Calculated properties

DFT (PBEsol) run on Co12 Nb3 Ta1 [Pmm2], ε_[010] = -3.6%, uniaxial finished: density of states within about 0.4 eV of the Fermi energy = 1.074 states/eV per atom, strain-induced change in total energy = 18.83 meV per atom, σ_uniaxial (tensile > 0) = -14.83 GPa
DFT (PBE) run on N2 Ti1 Zr1 [P4/mmm], ε_[001] = -1.5%, uniaxial finished: density of states within about 0.2 eV of the Fermi energy = 0.398 states/eV per atom, ⟨v_F⟩ = 7.621 10⁵ m/s
HSE06 hybrid DFT run on LiF (lithium fluoride) [F-43m] finished: calculated energy band gap = 10.32 eV [measured: LiF (Fm-3m): band gap = 13.6 eV (direct, at zone centre)]
DFT-LDA run on As1 Ni1 Sc1 [F-43m] finished: average electron effective mass = 1.02 mₑ
optB86b-vdW run on HfZrO4 [Cmmm] (remark: doubtful: it includes the strain energy of another functional's geometry) finished: relative energy vs. the Pmmn polymorph = 26.12 meV per atom
DFT (PBEsol) run on SiGe [R3m], -1% biaxial strain in the (11-20) plane finished: cell volume per atom = 21.0 A^3/atom
CHGNet 0.3.0 (machine-learned potential) run on Ga1 In1 Te2 [I4/mcm], under biaxial strain of +1.2% in the (001) plane finished: lowest Γ-point phonon frequency excluding acoustic modes (imaginary reported as negative) = -33.37 1/cm
optB88-vdW run on Al1 As1 In1 P1 [R3m] finished: lowest Γ-point phonon frequency excluding acoustic modes (imaginary reported as negative) = 65.70 1/cm
PBE+D3(BJ) run on Al1 Ba1 Ge1 [P-6m2], under biaxial strain of +0.75% in the (0001) plane finished: density of states within about 0.2 eV of the Fermi energy = 0.540 states/eV per atom, ⟨v_F⟩ = 4.541 10⁵ m/s, strain-induced change in total energy = 1.163 meV per atom, mean in-plane normal stress in the tension-positive convention = 0.882 GPa
PBE+U run on EuPtCl4 [Pbcn] finished: a = 6.871 Å, unit-cell parameter b = 12.41 Å, unit cell dimension c = 7.287 Å
SevenNet-0 (machine-learned potential) run on A15 Ta3Au [Pm-3n] finished: E_form = -0.07 eV per atom
PET-OMAD-S (machine-learned potential) run on As7 Ga5 In2 [R3m] finished: E_form = -0.26 eV per atom